At the optB86b-vdW level, a 5-layer stack of WSe2 in AbA CaC AbA BcB CaC stacking (stacking listed bottom to top, anions in uppercase) (remark: not checked against measurements) shows an interlayer distance between the facing atomic planes of layers 1 and 2 from the bottom of 3.199 Å, an interlayer distance between the facing atomic planes of layers 2 and 3 from the bottom of 3.198 Å, an interlayer distance between the facing atomic planes of layers 3 and 4 from the bottom of 3.197 Å and an interlayer distance between the facing atomic planes of layers 4 and 5 from the bottom of 3.198 Å.

At the optB86b-vdW level, a 3-layer stack of MoS2 in AbA BcB AbA stacking (sites lettered from the bottom, anions in capitals) (remark: not checked against measurements) shows an interlayer distance between the facing atomic planes of layers 1 and 2 from the bottom of 3.038 Å and an interlayer distance between the facing atomic planes of layers 2 and 3 from the bottom of 3.038 Å.